BaH2At [Cm, monoclinic], selenium-for-astatine substitution (22-fold site), substitution level 1/8 by PET-MAD-S 1.6 (machine-learned potential) (remark: doubtful) → ΔE_sub 0.82 eV